Simulation summary

| crystal | symmetry | theory | enthalpy of formation [eV/atom] |
|---|---|---|---|
| Al3B2As5 | Imm2 | PET-MAD-S 1.6 (machine-learned potential) | -0.24 |